At the r²SCAN level, an Ag atom occupying a Cu lattice site in Pt3CuAl2 (space group P4/mmm, no. 123) (1 out of 4) shows a lattice parameter a of 2.849 angstrom, a c lattice constant of 10.55 angstrom, an average nearest-neighbor distance at the 12-coordinate dopant site of 2.802 angstrom and a volumetric strain based on volume per atom of 1.917 %.

According to mBEEF, a neutral vacancy on the Sr sublattice in SrAg2Al5 (space group Immm, no. 71) (32-atom simulation cell, with respect to the elemental phases) (remark: doubtful: it includes the strain energy of another functional's geometry) has an energy of formation of 2.89 eV.

According to MACE-MPA-0 (machine-learned potential), Ru3Rh2CoAl6 (space group Immm, no. 71) (remark: without LO-TO splitting) has a highest phonon wavenumber at q = 0 (without LO–TO splitting) of 344 1/cm.

According to r²SCAN, a Ca atom occupying an Y lattice site in YAgSe2 (space group P2_12_12_1, no. 19) (1 out of 8) has a calculated largest Eg near the Fermi energy of 1.575 eV and a calculated HOMO-LUMO gap of 0.000 eV.